Calculated properties

- delafossite PrCuO₂: DFT-r2SCAN bulk modulus 114 GPa
- Ti2Cr3Mn in R-3m: DFT-r2SCAN bulk modulus 189 GPa